formula, case, theory, contribution of lanthanum 5d atomic orbitals to the molecular orbital holding the excess electron in the relaxed anion [%], contribution of lanthanum 6s atomic orbitals to the molecular orbital holding the excess electron in the relaxed anion [%], fraction of the excess-electron orbital not spanned by the occupied free-atom shells at the anion equilibrium geometry [%], excess-electron orbital RMS radius (optimised anion) [Å]
gaseous LaCl3(OMe2), name: trichloro(dimethyl ether)lanthanum, ωB97M-V//ωB97X-D3(BJ), 45, 35, 16, 2.5
gaseous LaCl2(SMe), name: dichloro(methanethiolato)lanthanum, ωB97M-V//ωB97X-D3(BJ), 45, 40, 14, 2.4